Simulation summary

We ran r²SCAN on MgNi6Ga5 in Cmmm and found that its Ni–Ga nearest-neighbor distance is 2.44 Å and its Mg–Ni nearest-neighbor distance is 2.56 Å.
We ran r²SCAN+rVV10 on orthorhombic Fr2S3 in Cmc2_1 and found that its shortest S–S distance is 2.09 Å and its Fr–S nearest-neighbor distance is 3.48 Å.
We ran r²SCAN+rVV10 on rhombohedral La7BCl12 in R-3 and found that its La–B nearest-neighbor distance is 2.72 Å and its La–Cl nearest-neighbor distance is 2.86 Å.
When In5Ga2Sn5 in C2/m is calculated with r²SCAN, the Ga–Sn nearest-neighbor distance is 2.93 Å, the In–Ga nearest-neighbor distance is 3.06 Å and the In–Sn nearest-neighbor distance is 3.13 Å.
We ran r²SCAN on orthorhombic Ti2NiPd in Pmm2 and found that its Ti–Pd nearest-neighbor distance is 2.63 Å and its Ti–Ni nearest-neighbor distance is 2.65 Å.
When orthorhombic Th5GeSe4 in Immm is calculated with r²SCAN+rVV10, the Th–Ge nearest-neighbor distance is 2.96 Å and the Th–Se nearest-neighbor distance is 2.96 Å.
We ran r²SCAN+U+rVV10 on trigonal CdFe2I6Cl2 in P-3 and found that its Fe–Cl nearest-neighbor distance is 2.15 Å, its Fe–I nearest-neighbor distance is 2.59 Å and its Cd–I nearest-neighbor distance is 2.99 Å.
When monoclinic Sr2Np2O7 in P2_1/m is calculated with r²SCAN+U, the Np–O nearest-neighbor distance is 1.94 Å and the Sr–O nearest-neighbor distance is 2.49 Å.
When triclinic ordered Ta0.5Nb0.5Te2 in P1 is calculated with r²SCAN+rVV10, the Nb–Te nearest-neighbor distance is 2.67 Å and the Ta–Te nearest-neighbor distance is 2.67 Å.
When trigonal SrCaCdF6 in P-31c is calculated with r²SCAN, the Cd–F nearest-neighbor distance is 2.24 Å, the Ca–F nearest-neighbor distance is 2.25 Å and the Sr–F nearest-neighbor distance is 2.44 Å.
We ran r²SCAN on Ca3Ga2As4 in C2/c and found that its Ga–As nearest-neighbor distance is 2.44 Å and its Ca–As nearest-neighbor distance is 2.89 Å.
We ran r²SCAN on orthorhombic Ca3Ni6Sb4As2 in Immm and found that its Ni–As nearest-neighbor distance is 2.25 Å, its Ni–Sb nearest-neighbor distance is 2.48 Å and its Ca–Ni nearest-neighbor distance is 3.16 Å.